Calculated properties

Within SevenNet-l3i5 (machine-learned potential), ordered Rb3In0.5Al0.5O3 in No. 8 is found to have a mean atomic volume of 21.9 Å^3/atom.
Within GGA-PBEsol, Li2CdSiO4 in No. 20 (remark: doubtful) is found to have a harmonic average of the effective mass of holes over crystal directions of 2.669 m₀.
BeMgO2 in No. 156 was studied in SevenNet-0 (machine-learned potential), where its mean atomic volume equals 9.6 Å^3/atom.
SrCaNCl in No. 160 was studied in GGA-PBE, where its a-axis lattice constant equals 3.783 Å, its c lattice constant equals 20.66 Å, its density equals 3.446 g/cm3, its ⟨d_NN⟩ equals 2.644 Å, its minimum first-shell coordination distance d_min of N equals 2.495 Å and its longest center-to-vertex distance in the N coordination polyhedron equals 2.582 Å.
TiNi2Au in No. 225 was studied in GGA-PBEsol, where its density equals 11.49 g/cm3, its ⟨d_NN⟩ equals 2.571 Å, its a-axis lattice constant equals 5.937 Å and its average distance from the Au site to its 8 nearest neighbors equals 2.571 Å.
ordered Ba0.5Sr0.5Hf0.5Ti0.5O3 in No. 8 was studied in GGA-PBE (remark: doubtful: the cell may not be fully relaxed), where its harmonic average of the effective mass of holes over crystal directions equals 1.237 m₀.
MgYV2O6 in No. 4 was studied in PBE+U, where its magnetic moment per atom equals 0.30 μ_B/atom.
VSnS4 in P-3m1 (+1% uniaxial strain along [1-100]) was studied in LDA, where its magnetic moment per atom equals 0.17 μ_B/atom.